Computed values

hydroxylated hexagonal La2O3(0001) with a surface OH concentration of 10.0 × 10¹⁴ cm⁻², F atom (in F5W; bonded to W, and to La of the surface) of the adsorbed product of the step O-H* + WF6 → O-WF5* + HF, 0.83 nm⁻² coverage
functional: r2SCAN+rVV10
remark: one of several forms of this termination; the surface is metastable, as it has a lower form; the product may have lower forms
bond length F-W: 2.09 Å
bond length F-La (to the surface): 2.52 Å
height above the adsorbate-free surface's top heavy atom: 0.4 Å